First-principles data

formula, space group, system, functional, remark, result
pristine tungsten (110) substrate, -, "surface W atom (bonded to 10 W, and to 2 F of the adsorbate; 0.1 Å above the adsorbate-free surface's top heavy atom; one of 2 alike) beside reacted SF4 (split into S (on W) and 4 × F (on W)), surface concentration Γ = 0.88 nm⁻²", r²SCAN on r²SCAN+rVV10 geometries, other products may be lower, "Bader charge of W (ground state) 0.32 e; Bader charge of W (with the core hole, counting its charge) -0.19 e; range of the initial-state W 4f7/2 shifts over the like atoms (highest less lowest) 0.15 eV"
fluorinated (001)-oriented m-HfO2 slab with 7.6 bridge-bonded F atoms per nm², -, "Si atom (bonded to 3 C and Cl) of intact adsorbed SiMe3Cl, surface concentration Γ = 0.95 nm⁻²", HSE06 ΔSCF on r²SCAN+rVV10 geometries, "not checked against measurements; one of several forms of this termination; the surface is metastable, as it has a lower form; at best metastable, as a reacted form is lower", core-level Si 2p3/2 binding-energy shift (relative to Si bonded to 3 C and Cl in gaseous SiMe3Cl) 0.27 eV
attack of H3PO4(aq) that breaks the Si–N bond of Si(NH2)3-NH2 (a cluster representing silicon nitride), -, "1 M etchant, 4 more waters treated explicitly, associative channel, distinct from the lowest-lying path found", ωB97M-V/C-PCM//B3LYP-D4, "this method missed its lab check; rough, as a constrained structure stands in for a saddle; ωB97M-V's Si-N barriers are far below those from measured etch rates", Gibbs energy barrier at 25 °C (largest rise from the reactants or any minimum reached first) 56.8 kJ/mol
ordered Ga0.25Al0.75P, #215, "argon interstitial (Ar_i), atomically ordered alloy", DFT-HSE06, -, "distance from the Ar atom to its nearest neighbour, Ga (charge +2) 2.50 Å; distance from the Ar atom to its nearest neighbour, Al (charge 0) 2.50 Å"
gas-phase dissociation MnCp(CO)2(N2) → Mn(CO)2(N2) + Cp, -, -, r²SCAN-D4//ωB97X-D3(BJ), not checked against measurements; the double hybrid and the other functionals disagree, bond dissociation energy at 0 K 4.41 eV
reaction HMe-amd* → Me-amd* + H* on Al/Cu-terminated θ-CuAl2(101), -, "HMe-amd: N,N'-dimethylacetamidine, Me-amd: N,N'-dimethylacetamidinate", harmonic transition-state theory on optB88-vdW//rev-vdW-DF2, the same calculation in rev-vdW-DF2 missed its lab check on barriers, "log10 of the forward rate constant in s⁻¹ (200 °C) 6.0; log10 of the forward rate constant in s⁻¹ (300 °C) 7.0; log10 of the forward rate constant in s⁻¹ (400 °C) 7.8; log10 of the backward rate constant in s⁻¹ (300 °C, per site at unit coverages) 2.3; log10 of the reaction probability per collision from the gas (300 °C) 0.0"
"In-substituted SrHfO3 perovskite (2 In replacing Hf, 1 O vacancy, 8-f.u. cell)", -, "stress-free Pm cell, most stable ordering found, pseudocubic frame with a ≤ b ≤ c, single-domain state at 0 K, strain held fixed", DFT-PBEsol, not checked against measurements, permittivity between fields of ±1 MV/cm (along a) 28.0; polarization induced by 1 MV/cm (along a) 2.39 μC/cm²; energy density stored at 1 MV/cm (along a) 1.20 J/cm³
reaction SiHCl3* → SiCl3* + H* on Si-terminated NbSi2(10-12) precovered with 3.9 CH3O per nm², -, 1.53 nm² of surface per periodic cell, r²SCAN+rVV10//rev-vdW-DF2, the same calculation in rev-vdW-DF2 missed its lab check on clean surfaces' barriers; it may split as it lands; the saddle is mainly another motion than the bond's breaking, activation barrier from the adsorbed reactant 0.31 eV
the aqueous cleavage of the Sc-N bond of ScCl2(H2O)-NHSc(OH)2(H2O) (a cluster model of ScN) by OH⁻, -, "3 further explicit waters, etchant at 1 mol/L, hydrolysis", B3LYP-D4/C-PCM, "this method missed its lab check; the metal has fewer neighbors than in many solids, so may react far more easily than its film; the metal may hold too few waters; ωB97M-V's barriers on metals are below measured ones; forms with a further bridge, which can be much lower, were left out", Gibbs energy rise at 25 °C (between the two points that set ωB97M-V's barrier) 61.5 kJ/mol
the reaction CH3OH* → CH3* + OH* on Ru(10-15) precovered with 1.8 (EtCp) per nm², -, 1.69 nm² cell, RPBE//rev-vdW-DF2, "any barrier to entering the layer is left out; only an estimate, as no saddle converged", energy of the transition state relative to the gas-phase reactant 0.68 eV
rutile germania, #136, "iron dopant on a germanium site (FeGe), charge -1, spin 5/2, about D2h symmetry, nucleus: O with 2 Ge at 1.83 Å and 1 Fe at 1.99 Å, 1.99 Å from the atom with the most spin, mean of 2 alike", PBEsol on HSE06 geometries, -, isotropic ¹⁷O hyperfine coupling a -18.0 MHz; axial ¹⁷O hyperfine coupling b (A∥ = a + 2b) -1.97 MHz; quadrupole coupling eQVzz/h of ¹⁷O 6.60 MHz; net spin on the atom (in its Voronoi cell) 0.101 electrons
"aqueous cleavage of the Ge-Ge bond of Ge(OH)-Ge at a corner of a ten-atom cage cut from germanium and capped with H, as on a (111) face (a cluster model of germanium) by F⁻", -, "direct reaction in 1 M etchant without forming an adduct, 3 extra explicit solvent waters", r²SCAN-D4/SMD//B3LYP-D4, this method missed its lab check, "Gibbs energy of the reactant complex relative to the separated reactants (25 °C) 21.3 kJ/mol; Gibbs energy of the intermediate relative to the separated reactants (with the bond broken and a new group on the center, 25 °C) 96.9 kJ/mol; Gibbs energy of the second transition state relative to the separated reactants (H transfer, 25 °C) 121.7 kJ/mol; Gibbs energy of the product complex relative to the separated reactants (25 °C) 58.4 kJ/mol"